Simulation summary

Compound & Space group & System & Method & Remark & Result \\
\hline
a regular Ge-Ge bond near the interface of nitrided GeO2 on Ge(001) & - & 1.1 Å into the Ge from interface 2 & HISS & one site in one model; shallow levels aren't counted & stable charge across the gap of Ge 0.00 e \\
wurtzite AlN & P63mc & S on N's site next to a vacancy of Al, charge 0, spin 1, about Cs symmetry, nucleus: N with 3 Al at 1.88 to 1.89 Å, with the most spin, mean of 2 alike & r2SCAN on HSE06 geometries & - & quadrupole coupling eQVzz/h of ¹⁴N 5.27 MHz; net spin on the atom (in its Voronoi cell) 0.798 electrons \\
hydroxylated α-cristobalite SiO2(101) with 4.9 single silanols per nm² & - & reaction O-SbCl2* + H2O → O-SbCl(OH)* + HCl (co-reactant's ligand exchange; following O-H* + SbCl3 → O-SbCl2* + HCl; the grafted Sb is bonded to one O of the surface), 1.63 nm² surface cell & r2SCAN+rVV10 & - & length of the new Sb-O bond in the product 2.00 Å \\
aqueous conversion of [Pb(C2H4NO2)2] (distorted seesaw, singlet, ligand bound by 2 amine N and 2 carboxyl O) to [Pb(C2H4NO2)2(H2O)] (square pyramidal, singlet, ligand bound by 2 amine N and 2 carboxyl O) & - & balanced by liquid water; ligand, in any protonation state: glycinate & r2SCAN-D4/SMD//B3LYP-D4 with no outer waters & not checked against measurements & standard Gibbs energy change at 25 °C 14.0 kJ/mol \\